{"compound": "Sc2ZnAl3", "space_group": "R-3m", "system": "+0.75% biaxial strain in the (0001) plane", "method": "hybrid DFT (HSE06)", "electronic density of states near the Fermi level (within about 0.2 eV) [states/eV per atom]": 0.553, "energy relative to the unstrained structure [meV per atom]": 1.320, "half-trace of the in-plane stress tensor (compression negative) [GPa]": 1.559}
{"compound": "TaVMn", "space_group": "Imma", "method": "hybrid DFT (HSE06)", "electronic density of states near the Fermi level (within about 0.2 eV) [states/eV per atom]": 0.386, "G_VRH [GPa]": 110.0, "modulus of elasticity (Hill average) [GPa]": 287.3, "Poisson's ratio (Hill)": 0.306, "vL (polycrystal) [km/s]": 5.848, "shear sound speed (polycrystalline) [km/s]": 3.092}
{"compound": "W3V2C5", "space_group": "P-6m2", "method": "r2SCAN-L", "electronic density of states near the Fermi level (within about 0.2 eV) [states/eV per atom]": 0.552}
{"compound": "Mo2N", "space_group": "P6_3/mmc", "method": "DFT (PBEsol)", "electronic density of states near the Fermi level (within about 0.2 eV) [states/eV per atom]": 0.811, "Drude ħω_p (rms average over x, y and z) [eV]": 5.485, "free-carrier plasma energy in the ab plane [eV]": 5.260, "Drude ħω_p (c-axis component) [eV]": 5.911, "directionally averaged resistivity–mean free path product [10⁻¹⁶ Ω m²]": 6.873, "ρ0λ within the basal plane [10⁻¹⁶ Ω m²]": 7.660}
{"compound": "PdTe", "space_group": "Cmcm", "method": "HISS+SOC", "electronic density of states near the Fermi level (within about 0.2 eV) [states/eV per atom]": 0.301, "average electron speed at the Fermi level [10⁵ m/s]": 6.515}
{"compound": "La3InS", "space_group": "Pm-3m", "method": "r2SCAN-L", "electronic density of states near the Fermi level (within about 0.2 eV) [states/eV per atom]": 0.622}
{"compound": "CuZnGa", "space_group": "P-62m", "system": "on the lattice of IrZnGa", "method": "DFT (LDA)", "remark": "doubtful", "electronic density of states near the Fermi level (within about 0.2 eV) [states/eV per atom]": 0.264}
{"compound": "YPtZnAl2", "space_group": "I4mm", "method": "DFT (LDA)", "electronic density of states near the Fermi level (within about 0.2 eV) [states/eV per atom]": 0.481}
{"compound": "LaAg2GeSi", "space_group": "I4mm", "system": "+2.4% biaxial strain in the (001) plane, other dimensions held", "method": "DFT (LDA)", "electronic density of states near the Fermi level (within about 0.2 eV) [states/eV per atom]": 0.291}
{"compound": "YAu4", "space_group": "I4/mmm", "method": "WC", "electronic density of states near the Fermi level (within about 0.2 eV) [states/eV per atom]": 0.402}
{"compound": "VTaNbIr", "space_group": "F-43m", "system": "on the lattice of TiTaNbIr", "method": "hybrid DFT (HSE06)", "electronic density of states near the Fermi level (within about 0.2 eV) [states/eV per atom]": 0.192}
{"compound": "BaYSb", "space_group": "P4/nmm", "method": "DFT (PBEsol)", "electronic density of states near the Fermi level (within about 0.2 eV) [states/eV per atom]": 1.515, "G_VRH [GPa]": 11.92, "modulus of elasticity (Hill average) [GPa]": 31.71, "elastic modulus C11 [GPa]": 60.86, "elastic modulus C12 [GPa]": 26.66, "elastic modulus C13 [GPa]": 18.50}
{"compound": "TaWSi2C4", "space_group": "P3m1", "method": "r2SCAN+SOC", "electronic density of states near the Fermi level (within about 0.2 eV) [states/eV per atom]": 0.297}
{"compound": "Sc3CoIn2", "space_group": "P4/mmm", "system": "-1.2% biaxial strain in the (110) plane", "method": "hybrid DFT (HSE06)", "remark": "doubtful", "electronic density of states near the Fermi level (within about 0.2 eV) [states/eV per atom]": 0.267}
{"compound": "TiPdGe", "space_group": "P-62m", "system": "+3.6% biaxial strain in the (0001) plane, other dimensions held", "method": "DFT (PBEsol)", "electronic density of states near the Fermi level (within about 0.2 eV) [states/eV per atom]": 0.512, "energy relative to the unstrained structure [meV per atom]": 41.11, "half-trace of the in-plane stress tensor (compression negative) [GPa]": 11.05}
{"compound": "Cu2Si", "space_group": "Fm-3m", "system": "on the lattice of Cu2Ge", "method": "hybrid DFT (HSE06)", "electronic density of states near the Fermi level (within about 0.2 eV) [states/eV per atom]": 0.329, "average electron speed at the Fermi level [10⁵ m/s]": 12.15}
{"compound": "WPtCd", "space_group": "P4/nmm", "method": "LAK", "electronic density of states near the Fermi level (within about 0.2 eV) [states/eV per atom]": 0.415}
{"compound": "Zr3TaN4", "space_group": "Pmm2", "method": "DFT (LDA)", "electronic density of states near the Fermi level (within about 0.2 eV) [states/eV per atom]": 0.358}
{"compound": "Na2RuBr6", "space_group": "R-3", "method": "DFT (r2SCAN)", "electronic density of states near the Fermi level (within about 0.2 eV) [states/eV per atom]": 0.523, "spin polarisation near the Fermi level [%]": -100, "maximum spin magnetic moment on a single atom [Bohr magnetons]": 1.465}
{"compound": "SrEuIr4Ge4", "space_group": "Cmmm", "method": "hybrid DFT (HSE06)", "electronic density of states near the Fermi level (within about 0.2 eV) [states/eV per atom]": 0.222, "spin polarisation near the Fermi level [%]": 7.24, "G_VRH [GPa]": 80.25, "modulus of elasticity (Hill average) [GPa]": 194.3, "maximum spin magnetic moment on a single atom [Bohr magnetons]": 6.945, "Poisson's ratio (Hill)": 0.210}
{"compound": "LiZrBi", "space_group": "P4/nmm", "method": "DFT (r2SCAN)", "electronic density of states near the Fermi level (within about 0.2 eV) [states/eV per atom]": 0.743, "G_VRH [GPa]": 12.04, "modulus of elasticity (Hill average) [GPa]": 32.47, "elastic modulus C11 [GPa]": 67.00, "elastic modulus C12 [GPa]": 16.90, "elastic modulus C13 [GPa]": 21.06}
{"compound": "ε-TiO", "system": "+3% biaxial strain in the (0001) plane", "method": "HSE12", "electronic density of states near the Fermi level (within about 0.2 eV) [states/eV per atom]": 0.066, "energy relative to the unstrained structure [meV per atom]": 26.94, "half-trace of the in-plane stress tensor (compression negative) [GPa]": 13.84}
{"compound": "Ge5C3", "space_group": "R3m", "method": "MS0", "electronic density of states near the Fermi level (within about 0.2 eV) [states/eV per atom]": 0.136}
{"compound": "NbFe2", "space_group": "I4/mmm", "method": "optB88-vdW", "electronic density of states near the Fermi level (within about 0.2 eV) [states/eV per atom]": 0.679, "average electron speed at the Fermi level [10⁵ m/s]": 4.071, "spin polarisation near the Fermi level [%]": -5.14, "maximum spin magnetic moment on a single atom [Bohr magnetons]": 2.000}
{"compound": "Ca2Pt3Si", "space_group": "R-3m", "method": "hybrid DFT (HSE06)", "electronic density of states near the Fermi level (within about 0.2 eV) [states/eV per atom]": 0.271, "G_VRH [GPa]": 53.34, "modulus of elasticity (Hill average) [GPa]": 140.9, "elastic modulus C11 [GPa]": 235.4, "elastic modulus C12 [GPa]": 79.10, "elastic modulus C13 [GPa]": 77.84}
{"compound": "TiZrMoIr", "space_group": "F-43m", "system": "on the lattice of TiTaMoIr", "method": "TPSS", "electronic density of states near the Fermi level (within about 0.2 eV) [states/eV per atom]": 0.810, "average electron speed at the Fermi level [10⁵ m/s]": 3.721}
{"compound": "TaWS3Te", "space_group": "P3m1", "system": "+1% uniaxial strain along [1-100]", "method": "AM05", "electronic density of states near the Fermi level (within about 0.2 eV) [states/eV per atom]": 0.437}
{"compound": "La2Ni2AlSi", "space_group": "P4mm", "method": "DFT (PBEsol)", "electronic density of states near the Fermi level (within about 0.2 eV) [states/eV per atom]": 0.635, "G_VRH [GPa]": 23.79, "modulus of elasticity (Hill average) [GPa]": 63.46, "elastic modulus C11 [GPa]": 135.3, "elastic modulus C12 [GPa]": 43.16, "elastic modulus C13 [GPa]": 39.68}
{"compound": "GdTaSbO", "space_group": "P4/nmm", "method": "DFT (PBEsol)", "electronic density of states near the Fermi level (within about 0.2 eV) [states/eV per atom]": 0.560, "spin polarisation near the Fermi level [%]": 11.54, "maximum spin magnetic moment on a single atom [Bohr magnetons]": 6.758}
{"compound": "Ni2In2SnSb", "space_group": "P-4m2", "method": "rVV10", "electronic density of states near the Fermi level (within about 0.2 eV) [states/eV per atom]": 0.493}
{"compound": "Mg4Pt3AuGa2", "space_group": "C2", "system": "+1% biaxial strain in the (001) plane", "method": "optB86b-vdW", "electronic density of states near the Fermi level (within about 0.2 eV) [states/eV per atom]": 0.316}
{"compound": "YGe3", "space_group": "Cmcm", "system": "-1% uniaxial strain along [010]", "method": "r2SCAN+D3(BJ)-ATM", "electronic density of states near the Fermi level (within about 0.2 eV) [states/eV per atom]": 0.296, "energy relative to the unstrained structure [meV per atom]": 0.836, "axial stress under uniaxial loading (tensile positive) [GPa]": -1.339}